{"compound": "Ni₅Pd₂Co", "space_group": "Immm", "method": "EAM (force field)", "shear modulus (Hill average) [GPa]": 40.82, "Young's modulus (Hill average) [GPa]": 113.0, "Poisson's ratio (Hill average)": 0.384, "longitudinal speed of sound in a polycrystal [km/s]": 4.764, "transverse speed of sound in a polycrystal [km/s]": 2.067, "elastic Debye temperature [K]": 301.3}
{"compound": "LaBa₂O₃", "space_group": "Immm", "method": "SevenNet-0 (machine-learned potential)", "shear modulus (Hill average) [GPa]": 25.89, "Young's modulus (Hill average) [GPa]": 68.41, "Poisson's ratio (Hill average)": 0.321, "longitudinal speed of sound in a polycrystal [km/s]": 3.972, "transverse speed of sound in a polycrystal [km/s]": 2.038, "elastic Debye temperature [K]": 248.3}
{"compound": "Co2AgCu", "space_group": "I4/mmm", "method": "MACE-MPA-0 (machine-learned potential)", "shear modulus (Hill average) [GPa]": 47.97, "Young's modulus (Hill average) [GPa]": 129.8, "elastic constant C11 [GPa]": 189.7, "elastic constant C12 [GPa]": 162.8, "elastic constant C13 [GPa]": 108.4, "elastic constant C33 [GPa]": 189.5}
{"compound": "IrKSe₂", "space_group": "R3̄m", "method": "PET-OMAD-S (machine-learned potential)", "shear modulus (Hill average) [GPa]": 32.46, "Young's modulus (Hill average) [GPa]": 82.82, "elastic constant C11 [GPa]": 144.1, "elastic constant C12 [GPa]": 42.43, "elastic constant C13 [GPa]": 37.76, "elastic constant C33 [GPa]": 68.02}
{"compound": "strontium aluminate (SrAl₂O₄)", "space_group": "C2", "method": "rigid-ion Morse (force field)", "shear modulus (Hill average) [GPa]": 38.64, "Young's modulus (Hill average) [GPa]": 98.16, "Poisson's ratio (Hill average)": 0.270, "longitudinal speed of sound in a polycrystal [km/s]": 5.789, "transverse speed of sound in a polycrystal [km/s]": 3.249, "elastic Debye temperature [K]": 454.1}
{"compound": "Ni₄Pt₂Co", "space_group": "R3m", "method": "SevenNet-l3i5 (machine-learned potential)", "shear modulus (Hill average) [GPa]": 72.32, "Young's modulus (Hill average) [GPa]": 195.9, "elastic constant C11 [GPa]": 343.1, "elastic constant C12 [GPa]": 179.5, "elastic constant C13 [GPa]": 153.1, "elastic constant C33 [GPa]": 362.4}
{"compound": "MgSe", "space_group": "I-43m", "method": "HSE06 hybrid DFT", "shear modulus (Hill average) [GPa]": 8.83, "Young's modulus (Hill average) [GPa]": 24.51, "elastic constant C11 [GPa]": 40.25, "elastic constant C12 [GPa]": 34.27, "elastic constant C44 [GPa]": 17.53, "Poisson's ratio (Hill average)": 0.387}
{"compound": "V2Co3Ni", "space_group": "C2", "method": "MACE-MPA-0 (machine-learned potential)", "shear modulus (Hill average) [GPa]": 76.42, "Young's modulus (Hill average) [GPa]": 204.7, "highest zone-centre vibration of the computed cell [cm⁻¹]": 254.9, "energy of mixing from VNi2 and VCo2 in the Immm structure [meV/atom]": 14.69, "Poisson's ratio (Hill average)": 0.340, "longitudinal speed of sound in a polycrystal [km/s]": 6.180}
{"compound": "ZnMgSe₂", "space_group": "Pmc2₁", "method": "PET-MAD-S 1.6 (machine-learned potential)", "shear modulus (Hill average) [GPa]": 21.71, "Young's modulus (Hill average) [GPa]": 57.36, "Poisson's ratio (Hill average)": 0.321, "longitudinal speed of sound in a polycrystal [km/s]": 4.435, "transverse speed of sound in a polycrystal [km/s]": 2.276, "elastic Debye temperature [K]": 261.2}
{"compound": "La3FeAu", "space_group": "C2/m", "method": "MACE-MPA-0 (machine-learned potential)", "shear modulus (Hill average) [GPa]": 9.51, "Young's modulus (Hill average) [GPa]": 24.40, "Poisson's ratio (Hill average)": 0.283, "longitudinal speed of sound in a polycrystal [km/s]": 2.010, "transverse speed of sound in a polycrystal [km/s]": 1.106, "elastic Debye temperature [K]": 120.0}
{"compound": "InCo₄S₈", "space_group": "F4̄3m", "method": "PET-OMat-S (machine-learned potential)", "shear modulus (Hill average) [GPa]": 27.18, "Young's modulus (Hill average) [GPa]": 71.82, "elastic constant C11 [GPa]": 91.31, "elastic constant C12 [GPa]": 54.71, "elastic constant C44 [GPa]": 35.44, "Poisson's ratio (Hill average)": 0.321}
{"compound": "Cu₃Fr₃Sb₂", "space_group": "R3̄m", "method": "PET-MAD-S 1.6 (machine-learned potential)", "shear modulus (Hill average) [GPa]": 4.77, "Young's modulus (Hill average) [GPa]": 13.40, "elastic constant C11 [GPa]": 31.90, "elastic constant C12 [GPa]": 14.80, "elastic constant C13 [GPa]": 21.16, "elastic constant C33 [GPa]": 37.46}